| crystal | symmetry | system | method | remark | result |
|---|---|---|---|---|---|
| SiOCN (amorphous, 11 at% H, model formula Si₄₀O₄₀N₁₈C₁₀H₁₄) | - | reaction Si-O + HCl → Si-Cl + H-O of one molecule with one Si-O bond, one site picked for a low-lying TS, d(Si–O) = 1.62 Å, ∠Si–O–Si = 111°, attacked Si bound to 3 O + 1 N, leaving O to 2 Si | PBE0-D3(BJ) on r2SCAN+rVV10 geometries | the glass is a bond-switching model; the attacked bond doesn't fully break | calculated Γ-point band gap of the cell at the transition state 6.43 eV; calculated product-state energy gap of the cell at the Gamma point 6.50 eV |
| HfZrO4 | P21 | Pd on Zr's site, an ordered alloy | G0W0@r2SCAN + r2SCAN relaxation energies | less sure for a partly filled d or f shell; the carriers may be the host's own; a charge may not be stable; the host's gap may be too narrow; not converged with the cell's size; not checked against measurements | transition level ε(3+/2+) measured from the VBM 0.08 eV |
| reaction SiBrN(CH₃)₂* → N(CH₃)₂* + SiBr* on Mo/Si-terminated tetragonal MoSi₂(110) | - | - | optB88-vdW//rev-vdW-DF2 | the same calculation in rev-vdW-DF2 missed its lab check | activation barrier relative to the adsorbed reactant 0.89 eV |
| clean InP(111)A-(2×2) surface | - | reaction CBr4(g) → CBr3* + Br* (dissociative adsorption; CBr3 goes to the P atom and Br to the In atom) at two bonded surface atoms (bare In and bare P), 1.80 nm² supercell | RPBE//r2SCAN+rVV10 | r2SCAN+rVV10 missed its lab check on barriers; a spin crossing wasn't calculated | activation energy (largest minimum-to-saddle rise) 0.28 eV; transition-state energy relative to the separated reactants 0.51 eV; reverse activation barrier, largest minimum-to-saddle rise 0.57 eV; overall activation energy, largest rise from any state to a later one 0.51 eV |
| c-indium sesquioxide | - | Rh_{In} defect, charge +1, spin 1/2, on the In site with 6 O at a mean 2.18 Å, about Ci symmetry, nucleus: In with 6 O at 2.13 to 2.24 Å, 3.34 Å from the atom with the most spin, mean of 2 alike | r2SCAN on HSE06 geometries | - | e²Qq/h of ¹¹⁵In 129 MHz; atomic spin population (Voronoi partitioning) -0.001 electrons |
| step CH₃CH₂I* → CH₂CH₂I* + H* on TMM-precovered Ru(0001) (2.9 TMM/nm²) | - | 1.02 nm² cell, tmm: trimethylenemethane | optB88-vdW//rev-vdW-DF2 | the same calculation in rev-vdW-DF2 missed its lab check on clean surfaces' barriers; an adsorbed state may be short-lived; further bonds break past the saddle | reverse activation barrier from the separately adsorbed products 0.28 eV |
| Al₁ on 1.5% biaxially strained (tensile) graphene | - | - | r2SCAN+rVV10 | this method missed its lab check on metal adatoms | Ead, free-atom reference (negative for exothermic adsorption) -1.139 eV |
| aqueous-phase conversion of [Pt(C₅H₇O₂)(H₂O)₂]⁺ to [Pt(C₅H₇O₂)(OH)(H₂O)] with release of H⁺ | - | ligand, in any protonation state: acetylacetonate | PBE0-D3(BJ)/SMD//B3LYP-D4 with no outer waters and a literature proton hydration energy | the same calculation in ωB97M-V/SMD missed its lab check; the method's mean absolute error on like measurements is 4.1 log units; a structure keeps a stray imaginary mode | negative base-10 logarithm of the acid dissociation constant at 25 °C 4.9 |
| wurtzite gallium(III) nitride | - | Fe_{Ga}–Zn_{Ga} center, charge -1, spin 5/2, about Cs symmetry, nucleus: Ga with 4 N at 1.91 to 1.96 Å, 3.19 Å from the atom with the most spin, mean of 2 alike | hybrid DFT (HSE06) | the isotropic part lacks core polarization | Fermi contact term for ⁶⁹Ga 5.91 MHz; ⁶⁹Ga anisotropic hyperfine parameter b (A∥ = a + 2b) 0.86 MHz |
| zinc-blende GaAs | F-43m | O on As's site next to Si on Ga's site, in its lowest form at each charge | hybrid DFT (HSE06) | - | transition level ε(2+/0) measured from the VBM 0.62 eV; rate of change with pressure of ET − EV for the (+2/0) level -64 meV/GPa; pressure coefficient of the depth of the (+2/0) charge transition level below the conduction band edge 182 meV/GPa |
| near-interface Si dangling bond with three Si back-bonds at SiO₂/Si(001) in model 3 | - | 0.8 Å into the Si from interface 2, total charge 0, reaction: Si• + NH3 → Si-NH2 + H | DFT (r2SCAN) | one path at one site in one model; the bonds that change differ from those named; the released atom ends up bonded, not free; the products have a lower arrangement; not checked against measurements | EFS relative to neutral DB + NH₃(g) 0.41 eV |
| the aqueous cleavage of the Ti-N bond of Ti(OOH)(OH)2-NHTi(OH)3 (a cluster model of titanium nitride in peroxide) by HF with H3O⁺ | - | 3 further explicit waters, etchant at 1 mol/L, its parts already together, a path on which the metal first binds the new group | LC-ωPBE-D3(BJ)/SMD//B3LYP-D4 | this method missed its lab check; includes the metal's uptake of water; the metal may hold too few waters; forms with a further bridge, which can be much lower, were left out | ΔGRC relative to isolated reactants (T = 25 °C) -54.2 kJ mol⁻¹; ΔG‡(TS1) vs. separated reactants (Ti–F formation, 25 °C) -20.8 kJ mol⁻¹; relative Gibbs energy ΔG of the intermediate (bond uncleaved, incoming non-water group bound to the metal, 25 °C, separated reactants as zero) -80.3 kJ mol⁻¹; ΔG‡(TS2) with respect to the separated reactants for Ti–N bond scission at 25 °C -44.3 kJ mol⁻¹; ΔG of the product complex vs. separated reactants (25 °C) -165.8 kJ mol⁻¹ |
| Ge(111), with one H on each top Ge atom | - | etch step (*Ge)SiH3 + H2O(g) → *GeH + SiH3(OH)(g) (H2O breaking the last Si-Ge back bond), 1.25 nm² cell | rev-vdW-DF2//r2SCAN+rVV10 | not checked against measurements | adsorption energy E_ads before reaction (negative = exothermic) -0.13 eV; E(separated products) − E(separated reactants) -0.27 eV; reaction energy from separated reactants to adsorbed products -0.48 eV; desorption energy E_des of the volatile product 0.21 eV |
| a-InGaZnO (In:Ga:Zn = 3:1:1) | - | O atom (bonded to 3 In and 1 Zn; 3.77 Å from the defect) at interstitial H (charge -1; as H on metal; nearest metals Zn at 1.6 Å, In at 1.9 Å, In at 3.0 Å, In at 3.4 Å and In at 3.5 Å) | HSE06 on r2SCAN geometries | such values missed their lab check; a learned potential made the glass; usually not the lowest form at this charge; the sign means little, as η is near 1 | ¹⁷O C_Q -0.79 MHz |
| vanadium disilicide | #180 | random vacancies on the Si sublattice, defect site fraction 3.2/100 overall, 5% on Si sites, spin-polarized with FM initial guess | DFT-PBEsol | - | ρ_calc 4.67 g/cm³; ΔV/V0 vs. the defect-free crystal with equal site count (uncertainty ≥ 0.5 percentage points) -0.7 % |
| amorphous In-Ga-Zn oxide (In:Ga:Zn = 3:2:1) | - | O atom (bonded to 2 In and 1 Ga; 3.67 Å from the defect) at interstitial H (charge -1; as H on metal; nearest metals In at 1.8 Å, Ga at 2.0 Å, Zn at 2.0 Å, Ga at 2.8 Å and Ga at 3.1 Å) | DFT (r2SCAN) | such values missed their lab check; a learned potential made the glass; usually not the lowest form at this charge | ¹⁷O C_Q 4.58 MHz; quadrupole asymmetry parameter η 0.51 |
| polar o-Hf₀.₅Zr₀.₅O₂ with 3.12% of the cations replaced by Sr and 1.56% of the O sites left vacant as compensation | - | (111)-oriented film at +2% epitaxial strain, biaxial, one Zr₁₆Hf₁₅SrO₆₃ special quasirandom structure, uniform switching through the t-phase | r2SCAN+rVV10 | not checked against measurements; the tetragonal structure is no minimum here, so the path may pass by others | activation barrier for ferroelectric switching 34.4 meV per formula unit; E_reversed − E_initial (dopants fixed in place) 16.8 meV per formula unit; Ps along c (ΔP/2) 41.9 μC cm⁻²; out-of-plane component of the spontaneous polarization (Ps) 23.8 μC cm⁻² |
| one F atom on a free-standing trigonal-prismatic (1H) WSe₂ monolayer with one missing Se in each face at the closest possible spacing | - | permeation TS | RPBE-D3(0) on r2SCAN+rVV10 geometries | bonds of the sheet break open | magnetic moment from the integrated net spin density 1 μB |
| wolfram | #223 | A15 structure, uniaxial tension along [110], all other stress components relaxed | DFT (r2SCAN) | - | strain energy at 1% tensile strain 1.6 meV/atom; strain energy at 2.5% tensile strain 9.8 meV/atom; strain energy at 5% tensile strain 37.3 meV/atom; strain energy at 7.5% tensile strain 79.9 meV/atom; strain energy at 10% tensile strain 135.6 meV/atom; strain energy at 12.5% tensile strain 202.0 meV/atom |
| in-plane migration of the substitutional S plus Al-site vacancy pair along the Σ3 (111)[1-10] symmetric tilt boundary of NiAl with the CsCl structure | - | - | DFT (r2SCAN) | not checked against measurements; the defect's lowest form includes an antisite, and might come apart | segregation energy relative to the same defect in bulk NiAl (negative = favourable) -0.61 eV |
| loss of one O atom from adsorbed MoO₂F₂ to the Mo(110) surface, leaving MoOF₂* and O*, at a C₂H₅ precoverage of 3.6 per nm² | - | supercell area of 1.12 nm² | optB88-vdW//rev-vdW-DF2 | the same calculation in rev-vdW-DF2 missed its lab check on clean surfaces' barriers; the layer rearranges into a higher form than its reference, and a lower one may exist | activation barrier relative to the adsorbed reactant 0.30 eV; apparent activation energy relative to the gas-phase reactant -3.75 eV |
| (001)-oriented BaTiO₃/BaSnO₃ perovskite superlattice | - | 3 and 1 cation planes in turn, stress-free, space group Amm2, pseudocubic axes a ≤ b | r2SCAN+rVV10 | this method missed its lab check; the cell is polar, so this may be a frozen ferroelectric's response | soft-mode frequency along the a axis 172 1/cm; polar soft-mode frequency ωSM along b 172 1/cm; frequency of the soft mode polarized along c 159 1/cm; relative contribution of the soft mode to the lattice dielectric constant along a 0.13; b-axis soft-mode contribution normalized to the b-axis ionic dielectric constant 0.13; fractional soft-mode contribution to ε_ion along c 0.18 |
| Ga-Zn-O in the amorphous phase (Ga:Zn at. ratio 2:1) | - | O atom (bonded to 2 Ga and 1 Zn; 3.90 Å from the defect) at an O vacancy (charge 0; the missing O was bonded to 2 Ga and 1 Zn; nearest metals Ga at 1.5 Å, Ga at 1.6 Å, Zn at 2.4 Å, Zn at 3.1 Å and Ga at 3.2 Å) | LAK on r2SCAN geometries | such values missed their lab check; a learned potential made the glass | ¹⁷O C_Q 5.34 MHz |
| reaction Ir(EtCp)(cod)* → Ir(cyclo[CCH2CH2CHCHCH2CH2CH])(EtCp)* + H* on Ir(211) | - | cod: 1,5-cyclooctadiene | rev-vdW-DF2 | this method missed its lab check; an adsorbate's ring lies on the surface, and has nearly left its metal | activation barrier relative to the adsorbed reactant 0.26 eV |
| a-BN with sp² hybridization | - | reaction B-N + HBr → B-Br + H-N of one molecule with one B-N bond, one scissile bond of 1.44 Å selected for a low-lying transition state, with 3 N around the target B and 3 B around the leaving N, whose other bonds are at 106° and 112° to it | r2SCAN on r2SCAN+rVV10 geometries | the same calculation in r2SCAN+rVV10 missed its lab check on reaction energies; the glass is a bond-switching model; the molecule falls apart with no barrier; the attacked bond doesn't fully break | energy change on reaction, starting from the free gas and the gas-free glass (negative when favoured) -0.82 eV |
| excess Co atom dissolved in P-doped SiO2 glass with P:Si of 1:8 | - | q = 0, average of the lowest-energy sites of the cells | DD-PBE0 on r2SCAN geometries | not checked against measurements; the glass is a bond-switching model | solution energy relative to an isolated Co atom -1.50 eV |
| RuHCl₃ on the Al/Ru-terminated (110) surface of RuAl | - | - | rev-vdW-DF2 | - | net Bader charge of the adsorbate -1.47 e; work function change upon adsorption at one adsorbate per 1.01 nm² 0.40 eV; harmonic ν_max of the adsorbate 1462 1/cm |
| monoclinic HfO2 | P21/c | Zr on Hf's site next to interstitial H, charge 0, spin 1/2, about C1 symmetry, nucleus: Hf with 7 O at 2.04 to 2.26 Å, 5.67 Å from the atom with the most spin | hybrid DFT (HSE06) | this charge is never the stable one | atomic spin population (Voronoi partitioning) 0.003 electrons; Nd↑ − Nd↓ in the atom's PAW sphere 0.003 electrons |
| Ga-Zn-O in the amorphous phase (Ga:Zn at. ratio 1:1) | - | Ga atom (bonded to 4 O; 3.85 Å from the defect) at interstitial H (charge -1; as H on metal; nearest metals Zn at 1.7 Å, Ga at 1.8 Å, Zn at 2.6 Å, Ga at 2.7 Å and Zn at 2.7 Å) | DFT (r2SCAN) | not checked against measurements; a learned potential made the glass; usually not the lowest form at this charge; without the cell's charged background, about 0.2 eV higher per unit of positive charge; with the core hole its sign may differ | initial-state Ga 1s core-level shift (CLS) from the mean Ga binding energy in the defect-free film 0.02 eV; initial-state Ga 1s core-level shift (CLS) from the same atom's binding energy in the pristine structure -0.19 eV |
| diffusion of the interstitial N along the coincidence interface of tetragonal MoSi2(110) with N-terminated WC-type TaN(0001) | - | 4:9 surface unit cells, twist angle 0.1°, in-plane strain in TaN of 2.8% and 2.5% | RPBE | the same calculation in r2SCAN missed its lab check; an idealized interface; some host atoms leave their sites in the lowest form | segregation energy relative to the same defect in bulk MoSi₂ (negative = favourable) -3.30 eV |
| amorphous InGaZnO₄ bearing 6.9 OH groups per square nanometer | - | N atom (in C8H19N2OW; bonded to C and W) of the adsorbed product of the step O-W(NtBu)2(NMe2)* + H2O → O-W(NtBu)2(OH)* + HNMe2 (earlier: W(NtBu)2(NMe2)2 binds at O-H and loses NMe2 as HNMe2), θ = 0.86 nm⁻² | HSE06 ΔSCF on r2SCAN+rVV10 geometries | its lab check passed, but had no case like this; one small patch, and a learned potential made the glass; the surface is metastable, as it has a lower form; the product may have lower forms | N 1s binding energy (referenced to the vacuum level of the adsorbate-free surface, calibrated to one measured line) 402.56 eV |
| Ni(iPr-dad)2 adsorbed on Al-terminated Ni2Al3(10-11) | - | iPr-dad: 1,4-diisopropyl-1,4-diazabutadiene | detailed balance with unit sticking on r2SCAN+rVV10//rev-vdW-DF2 | the same calculation in rev-vdW-DF2 missed its lab check on binding energies | log10 of the rate constant for desorption in s⁻¹ at 200 °C -8.8; log10 of the rate constant for desorption in s⁻¹ at 300 °C -3.9; log10 of the rate constant for desorption in s⁻¹ at 400 °C -0.5 |